* La3BS6 (Cmc21): DFT (r2SCAN) stiffness matrix element C11 99.0 GPa, stiffness matrix element C12 42.6 GPa, stiffness matrix element C13 46.6 GPa, stiffness matrix element C22 90.7 GPa, stiffness matrix element C23 39.1 GPa, stiffness matrix element C33 115 GPa
* BaCuH3 (Cmc21): DFT (r2SCAN) mh* along c 0.74 m_e, mh* (∥ a) 0.78 m_e, mh* (∥ b) 1.2 m_e
* manganese metagermanate (Pmma, no. 51): r2SCAN+U shifted to the HSE06 gap zero-frequency electronic refractive index 1.99, optical dielectric constant 3.96, refractive index n (λ = 589 nm) 2.03, birefringence in the long-wavelength limit 0.070, birefringence at 589 nm 0.064, Abbe value 29 [lab value: MnGeO3 (orthopyroxene (enstatite type), Pbca): refractive index 1.834 (single crystal, at 589 nm, greatest principal value)]
* Y2NiSn3 (Cm, no. 8): DFT (r2SCAN) mean Bader charge on yttrium atoms 1.54 e, mean Bader charge on nickel atoms -0.78 e, mean Bader charge on tin atoms -0.77 e
* Rb4BiPu3Se8 (R-3m, no. 166): r2SCAN+rVV10 Rb 4p orbital occupancy per atom 6.0, centroid of the occupied Rb 4p PDOS (E_VBM = 0) -11.35 eV, Bi 6s orbital occupancy per atom 2.0, centroid of the occupied Bi 6s PDOS (E_VBM = 0) -10.49 eV, Bi 6p orbital occupancy per atom 2.2, Pu 6d orbital occupancy per atom 2.0
* Fr5IrO6 (C2/m, no. 12): hybrid DFT (HSE06) theoretical band gap 0.84 eV
* NaUTiO5 (C2/c, no. 15): r2SCAN+U average electron effective mass 3.90 m_e
* K3RuBr6 (P21/c): r2SCAN+rVV10 antiferromagnetic ordering temperature 2.4 K, mean-field transition temperature TMF 3.8 K, asymptotic Curie temperature -0.78 K, magnon band width 2.6 meV, maximum spin-wave velocity 1.5 km s⁻¹, magnon velocity (minimum) 0.60 km s⁻¹
* Na4LiOsO6 (C2/m): hybrid DFT (HSE06) theoretical smallest valence-to-conduction band separation at the same k-point 1.63 eV
* Sr2Rh5Zn12 (R-3m): DFT (r2SCAN) maximum ρλ over the transport axes 22.4 ×10⁻¹⁶ Ω m²
* Ca2Zn6Ge3 (P-62m, no. 189): DFT (r2SCAN) width of the hyperbolic frequency range 0.11 eV, average interband ε₂ between 800 and 2500 nm 16
* NiGeS3 (Amm2): r2SCAN+rVV10 average electron effective mass 0.80 m_e
* LaNiAl4Ge2 (R-3m, no. 166): DFT (r2SCAN) volume-specific absorption cross-section σ_abs/V of a small sphere in H₂O (400–700 nm) 12 μm²/μm³, volume-specific absorption cross-section σ_abs/V of a small sphere in H₂O (700–1350 nm) 5.3 μm²/μm³
* C17H15BrO (C2): r2SCAN+rVV10 theoretical band gap 3.84 eV
* HfTaMo (I4mm, no. 107): DFT (r2SCAN) Hf 5d orbital occupancy per atom 3.0, Hf 5d-band center vs. EF (occupied states) -1.76 eV, Ta 5d orbital occupancy per atom 3.9, Ta 5d-band center vs. EF (occupied states) -1.84 eV, Mo 4d orbital occupancy per atom 5.4, Mo 4d-band center vs. EF (occupied states) -1.89 eV
* zinc metagermanate (Pmma, no. 51): DFT (r2SCAN) Zn 3d orbital occupancy per atom 9.9, centroid of the occupied Zn 3d PDOS (E_VBM = 0) -4.79 eV, Ge 4s orbital occupancy per atom 0.5, centroid of the occupied Ge 4s PDOS (E_VBM = 0) -8.46 eV, Ge 4p orbital occupancy per atom 1.0, centroid of the occupied Ge 4p PDOS (E_VBM = 0) -5.34 eV
* KNiScS3 (P21/m): DFT (r2SCAN) formation enthalpy -1.47 eV/atom
* Mn5CrO12 (C2/m, no. 12): r2SCAN+U+rVV10 shifted to the HSE06 gap zero-frequency electronic refractive index 2.48, optical dielectric constant 6.15, refractive index n (λ = 589 nm) 2.68, birefringence in the long-wavelength limit 0.514, birefringence at 589 nm 0.588, photon energy at which the direct absorption coefficient reaches 1 μm⁻¹ 2.32 eV
* SrPd2SnP (P4/nmm, no. 129): DFT (r2SCAN) electric field gradient Vzz at Sr 1.86 ×10²¹ V/m², quadrupole asymmetry parameter for strontium 0.00, unsigned quadrupole coupling constant (QCC) of Sr 13.7 MHz, highest Sr NQR frequency 2.28 MHz, electric field gradient Vzz at Sn -13.8 ×10²¹ V/m², quadrupole asymmetry parameter for tin 0.00
* Ag3TeS3 (P21/m, no. 11): DFT (r2SCAN) mean Bader charge on silver atoms 0.48 e, mean Bader charge on tellurium atoms 0.57 e, mean Bader charge on sulfur atoms -0.67 e
* Zn2CoPoO6 (C2/c, no. 15): r2SCAN+U Co spin moment magnitude (with SOC) 2.61 μB, total spin mag. moment incl. SO coupling 3.00 μB per formula unit
* ScCoC2 (P4/nmm): DFT (r2SCAN) mean Sc Bader volume 9.3 Å^3, mean Co Bader volume 9.9 Å^3, mean C Bader volume 10.4 Å^3
* C32H34B2N4O4 (P-1, no. 2): r2SCAN+rVV10 mean C Bader volume 10.0 Å^3, mean H Bader volume 6.4 Å^3, mean B Bader volume 2.0 Å^3, mean O Bader volume 19.4 Å^3, mean N Bader volume 14.7 Å^3
* Mg4Mn9O13 (R3m): hybrid DFT (HSE06) max abs(m) in Mn atomic spheres 4.27 μB
* Mg2Ru5AlP2 (P4/mbm): DFT (r2SCAN) maximum ρλ over the transport axes 23.8 ×10⁻¹⁶ Ω m²
* LiCmTe2 (R-3m, no. 166): r2SCAN+rVV10 average electron effective mass 0.44 m_e
* cadmium carbodiimide (R-3m, no. 166): DFT (r2SCAN) electron DOS mass mde 0.76 m_e, effective density of states in the conduction band at room temperature 1.6e+19 cm⁻³, CB1–CB2 separation 3.39 eV, effective hole mass 0.85 m_e, DOS effective mass m*_DOS (holes) 5.6 m_e, effective valence band density of states (300 K) 3.3e+20 cm⁻³
* Y6GeSe5 (C2/m, no. 12): DFT (r2SCAN) stiffness matrix element C44 65.0 GPa, stiffness matrix element C55 64.7 GPa, stiffness matrix element C66 47.5 GPa, stiffness matrix element C15 -23.3 GPa, stiffness matrix element C25 23.5 GPa, stiffness matrix element C35 0.6 GPa
* YZr2Cu4Si4 (Immm, no. 71): DFT (r2SCAN) volume per atom 15.4 Å³/atom
* SrRh2 (Fd-3m): DFT (r2SCAN) optical reflectivity R at 450 nm 55 %, optical reflectivity R at 550 nm 69 %, optical reflectivity R at 633 nm 68 %, optical reflectivity R at 650 nm 70 %
* FrInH4 (I41/amd, no. 141): DFT (r2SCAN) me* (∥ ab) 0.49 m_e, electron effective mass me* along the c direction 1.1 m_e
* ScMg2Ru (P4mm, no. 99): DFT (r2SCAN) average interband ε₂ between 800 and 2500 nm 35